Calculated properties

When a wurtzite AlN(0001) capacitor with short-circuited Pt(111) electrodes (8 cation planes thick, fcc Pt strained to fit the film, abrupt single-domain model, with 1/3 N added for each outermost cation at its top interface) is calculated with r²SCAN+rVV10 (remark: not checked against measurements; an electrode reconstructed; such voltages were far off in lab checks, mostly with the wrong sign), the V_built-in (top-electrode minus bottom-electrode electron barrier, zero electric displacement) is -0.69 V.

When oxygen vacancy in amorphous In–Ga–Zn–O (In:Ga:Zn = 1:2:1) (site mean) is calculated with DD-PBE0 + transition-state theory with r²SCAN prefactors (remark: a learned potential made the glass; not checked against measurements; in r2SCAN it would probably ionise first at most sites; a larger cell would probably lower r2SCAN's barrier at most sites), the common logarithm of the vacancy jump frequency in s⁻¹ over the lowest barrier, charge state 0, at 100 °C is -11.7, the common logarithm of the vacancy jump frequency in s⁻¹ over the lowest barrier, charge state 0, at 250 °C is -4.4 and the common logarithm of the vacancy jump frequency in s⁻¹ over the lowest barrier, charge state 0, at 400 °C is -0.3.

When an O atom (bonded to 1 Ga and 2 Zn; to 1 In, 1 Ga and 2 Zn without the defect; 3.14 Å from the defect) at interstitial H (charge -1; as a hydroxyl; nearest metals Ga at 2.3 Å, Zn at 2.5 Å, In at 2.6 Å, Ga at 3.1 Å and In at 3.1 Å) in amorphous oxide with a metal composition of In:Ga:Zn = 2:3:1 is calculated with r²SCAN (remark: such values missed their lab check; a learned potential made the glass; metals trap two of the electrons, and in HSE06 such forms are almost never as stable as charge +1; includes a lasting rearrangement of the glass; the sign means little, as η is near 1), the ¹⁷O C_Q is 3.85 MHz and the asymmetry ηQ of the quadrupole coupling tensor is 0.96.

We ran r²SCAN on the recoil ejection of AlBr from the surface of pristine Al(110) after an uptake of 1.1 Br atoms nm⁻² (outward momentum normal to the surface imparted to the entire AlBr moiety, attached via 7 Al–Al bonds with its Al lying 2.32 Å beneath the topmost atom, 0.90 nm² simulation cell, 0 K) and found that its mean Al-Al bond length between it and the surface before the kick is 2.83 Å, its intragroup Al-Br bond length before the kick is 2.32 Å, its Q_Bader(group) before recoil is -0.15 e, its pre-kick Bader charge of the kicked Al is 0.64 e and its mean Bader charge on the bonded Al neighbors before the kick is 0.05 e.

We ran GGA-PBEsol on polar orthorhombic (Pca21) Hf0.25Zr0.75O2 with Si on 6.25% of the cation sites (stress-free, one quasi-random Zr23Hf7Si2O64 cell, uniform polarization reversal with oxygen crossing the cation planes, through Pbcm) (remark: the same calculation in r2SCAN+rVV10 missed its lab check; a more distorted form of the stress-free polar phase is lower; real films switch at far lower fields) and found that its ideal coercive field from the steepest point of the switching energy profile, forward is 19.2 MV/cm and its ideal coercive field from the steepest point of the switching energy profile, backward is 18.7 MV/cm.

We ran r²SCAN on an O atom (bonded to 4 In; 3.83 Å from the defect) at an O vacancy holding two H (charge +2; as one H on metal and a hydroxyl; the missing O was bonded to 2 In and 1 Ga; nearest metals Ga at 1.8 Å, In at 2.0 Å, In at 2.3 Å, In at 3.2 Å and In at 3.5 Å) in amorphous oxide with a metal composition of In:Ga:Zn = 10:1:1 (remark: such values missed their lab check; a learned potential made the glass) and found that its ¹⁷O C_Q is 3.15 MHz and its asymmetry ηQ of the quadrupole coupling tensor is 0.64.

We ran RPBE on rescaled r²SCAN geometries on the O-S pair (O off-centre on a vacant Ir site and S off-centre on a vacant Ir site) in Ir (Fm-3m) (108-site supercell, 2.82 Å apart, on lattice sites 2.72 Å apart, sharing no host neighbours, O beside 3 Ir, S beside 4 Ir) (remark: the same calculation in r2SCAN missed its lab check on indium's pairs in Cu and Ag; may include binding to the vacancies beside the guests) and found that its binding energy (positive for attraction) is 0.790 eV.

We ran RPBE//rev-vdW-DF2 on the reaction AlH(N(CH3)2)2* → Al(N(CH3)2)2* + H* on Al-terminated Ni2Al3(10-11) and found that its forward activation barrier from the adsorbed reactant is 1.02 eV and its energy of the activated complex relative to the reactant in the gas phase is -0.81 eV.

When Pt_Ti in TiSi2(131) (C54 phase, Si/Ti termination, site depth 0.6 Å) (c > b > a cell setting) is calculated with rev-vdW-DF2, the Pt height above the topmost atoms of the clean surface is -0.80 Å, the Δr(Pt) relative to the lattice site is 0.20 Å, the Pt–Si nearest-neighbour distance is 2.51 Å, the Pt–Ti nearest-neighbour distance is 3.02 Å, the net Bader charge of Pt is -1.23 e and the maximal displacement magnitude among host atoms is 0.15 Å.

We ran RPBE//r²SCAN+rVV10 on the reaction Al(CH3)3(g) → Al(CH3)2* + CH3* (dissociative adsorption; Al(CH3)2 goes to the As atom and CH3 to the In atom) at a threefold atom at the trench's edge and the dimer atom that it bears (bare In and bare As) on clean InAs(001)(2×4)-β2 (A = 2.96 nm² per surface cell) (remark: not checked against measurements) and found that its binding energy before reaction (negative if bound) is 0.02 eV and its reaction energy ΔE, separated reactants → product is -0.02 eV.

We ran HSE06 on r²SCAN geometries on ZnTe (F-43m) with I on 3.12% of the Te sites (5.6×10²⁰ cm⁻³) (periodic array of neutral dopants, at the undoped r2SCAN+rVV10 lattice, no spin-orbit coupling) (remark: not checked against measurements; the sampled k-points may miss some valleys) and found that its EF − E_CBM is 0.622 eV.

We ran rev-vdW-DF2 on the reaction Hf(N(CH3)2)4(NH2)* → Hf(HN(CH3)2)(N(CH3)2)3(NH)* on Hf/N-terminated HfN(100) and found that its length of the breaking N-H bond in the transition state is 1.31 Å, its N-H separation at the saddle point for the nascent bond is 1.40 Å, its modulus of the imaginary harmonic frequency of the transition structure on a rigid slab is 1348 cm-1, its net Bader charge of the adsorbate at the transition state is -1.18 e and its E_ZPE(TS) − E_ZPE(IS) is -0.12 eV.

When gaseous IrMe(CO)4 (name: tetracarbonyl(methyl)iridium) is calculated with G0W0@ωB97X-D3(BJ)//ωB97X-D3(BJ) (remark: not checked against measurements), the electron binding energy of occupied level 7, numbered downward from the highest with degenerate levels taken together is 16.6 eV, the electron binding energy of occupied level 8, numbered downward from the highest with degenerate levels taken together is 16.6 eV, the electron binding energy of occupied level 9, numbered downward from the highest with degenerate levels taken together is 17.2 eV, the electron binding energy of occupied level 10, numbered downward from the highest with degenerate levels taken together is 19.2 eV, the electron binding energy of occupied level 11, numbered downward from the highest with degenerate levels taken together is 19.8 eV and the electron binding energy of occupied level 12, numbered downward from the highest with degenerate levels taken together is 22.0 eV.

When the etch step (*Si)3SiF + NF3(g) → (*Si)2SiF2 + *Si(NF2) (NF3 breaking the Si-Si back bond) on Si(111), with one F on each top Si atom (1.15 nm² cell) is calculated with r²SCAN+rVV10 (remark: this method missed its lab check on barriers; a lower path may exist; a structure isn't fully relaxed; the path was followed in a higher electronic state; the saddle covers only part of the step), the ΔETS (relative to the separated reactants) is 0.43 eV.

When Y/Mo co-doped orthorhombic Pbcn HfO2 with 6.25% Y and 3.12% Mo on the cation sites (zero stress, one Hf29Y2MoO64 special quasirandom structure (SQS)) is calculated with LDA (remark: not checked against measurements), the relative energy with respect to the ferroelectric Pca2_1 phase is 119.9 meV per formula unit.

When the reaction H(surface) + HF(g) → F(surface) + H2(g) on diamond(111), with one H on each top C atom, after replacing 18.3 H per nm² by F (surface area of 0.88 nm² per cell) is calculated with r²SCAN+rVV10 (remark: this method missed its lab check on metals), the mean differential reaction energy over the range from zero to this coverage is 1.10 eV and the mean reaction energy between 13.7 nm⁻² and this coverage is 1.56 eV.